At the r²SCAN+D3(BJ)-ATM level, ordered Hf₀.₅Ti₀.₅Sn₂ (I422) (remark: doubtful: the cell and its end members may not have kept one structure) shows an energy relative to the composition-weighted average of HfSn₂ and TiSn₂ in their I4/mcm forms of 9.632 meV atom⁻¹.